When RuO4 on non-crystalline SiO2 with 4.1 F per nm² (molecularly adsorbed at 0.69 per nm²) is calculated with r2SCAN+rVV10 (remark: one small patch, and a learned potential made the glass; the surface is metastable, as it has a lower form), the adsorption-induced deformation energy of the surface is 0.01 eV, the molecular deformation energy on adsorption is 0.00 eV, the ΔE_int of the deformed adsorbate and slab is -0.52 eV, the nonlocal correlation contribution to the adsorption energy (dispersion) is -0.31 eV, the ΔZPE_ads is 0.02 eV and the highest harmonic wavenumber of the adsorbate is 986 cm⁻¹.
We ran r2SCAN+rVV10 on NH3 adsorbed on hydroxylated monoclinic HfO2(001), with 7.6 bridging OH per nm² (coverage 0.95 per nm², intact) and found that its adsorption-induced deformation energy of the surface is 0.36 eV, its molecular deformation energy on adsorption is 0.01 eV, its ΔE_int of the deformed adsorbate and slab is -1.56 eV, its nonlocal correlation contribution to the adsorption energy (dispersion) is -0.18 eV, its ΔZPE_ads is 0.13 eV and its highest harmonic wavenumber of the adsorbate is 3566 cm⁻¹.
When adsorption structure of Cr(CO)6 on bare, non-hydroxylated α-Al2O3(0001) (molecularly adsorbed at 0.73 per nm²) is calculated with r2SCAN+rVV10, the adsorption-induced deformation energy of the surface is 0.16 eV, the molecular deformation energy on adsorption is 0.04 eV, the ΔE_int of the deformed adsorbate and slab is -1.50 eV and the nonlocal correlation contribution to the adsorption energy (dispersion) is -0.43 eV.